Simulation summary

With SevenNet-0+D3(BJ) (machine-learned potential), we obtain for Rb3MnO4 [I-42m, no. 121] a lowest optical phonon at the zone centre (negative if imaginary) of -62.45 cm⁻¹.

With MACE-MPA-0 (machine-learned potential), we obtain for RuPt4Ni3 [I4/mmm, no. 139] a lowest optical phonon at the zone centre (negative if imaginary) of 80.59 cm⁻¹.

With EAM (force field), we obtain for Co3Pd2Ni [Imma] (remark: doubtful: it relaxed to a cell whose proportions differ from the given one's by over 8%) a lowest optical phonon at the zone centre (negative if imaginary) of 94.20 cm⁻¹.

Calculations on Co2VSi2 [I4/mmm, no. 139] with hybrid DFT (HSE06) yield a lowest optical phonon at the zone centre (negative if imaginary) of 128.2 cm⁻¹.

With DFT (PBEsol), we obtain for KBiHfTiO6 [F-43m, no. 216] a lowest optical phonon at the zone centre (negative if imaginary) of -263.4 cm⁻¹.

With SevenNet-l3i5 (machine-learned potential), we obtain for Sr2Li2CoO2Se2 [I4/mmm, no. 139] (remark: doubtful: it relaxed to a cell whose proportions differ from the given one's by over 8%) a lowest optical phonon at the zone centre (negative if imaginary) of -45.48 cm⁻¹.

With DFT (PBEsol), we obtain for Nb4MoGe3 [I4/mcm, no. 140] a lowest optical phonon at the zone centre (negative if imaginary) of 94.91 cm⁻¹.

With MACE-MPA-0 (machine-learned potential), we obtain for CrTi2ZrN4 [R3m, no. 160] a lowest optical phonon at the zone centre (negative if imaginary) of 109.8 cm⁻¹.

Calculations on NiAu5 [P2/m, no. 10] with EAM (force field) yield a lowest optical phonon at the zone centre (negative if imaginary) of 69.45 cm⁻¹.

Calculations on NaCuIn2Se2Te2 [C2, no. 5] with PET-OMAD-S+D3(BJ) (machine-learned potential) yield a lowest optical phonon at the zone centre (negative if imaginary) of 10.44 cm⁻¹.

With DFT (r2SCAN), we obtain for LaCoIr [Imma, no. 74] a lowest optical phonon at the zone centre (negative if imaginary) of 69.93 cm⁻¹.

Calculations on NaRb2Ag3BiSb [R3m, no. 160] with PET-OMat-S (machine-learned potential) yield a lowest optical phonon at the zone centre (negative if imaginary) of 41.64 cm⁻¹.